Crystal & Symmetry & System & Functional & Remark & Result \\
\hline
trigonal CsLiZrF$_{6}$ & P312 & -3% biaxial strain in the (0001) plane & DFT-HSE06 & - & volume 18.3 Å³ per atom \\
orthorhombic KCu$_{2}$PSe$_{4}$ & I222 & - & DFT-r2SCAN & - & hole mass (harmonic mean over directions) 0.570 m_e \\
monoclinic MnIrO$_{4}$ & P2/m & -2% biaxial strain in the (100) plane & r²SCAN+SOC & doubtful & net moment 0.38 μB per atom \\
trigonal Ba$_{2}$In$_{6}$Cd & P$\bar{3}$m1 & - & MACE-MPA-0 (machine-learned potential) & - & elastic constant C44 17.20 GPa; Poisson's ratio (Hill average) 0.286; longitudinal speed of sound in a polycrystal 2.789 km/s; transverse speed of sound in a polycrystal 1.527 km/s; elastic Debye temperature 162.3 K \\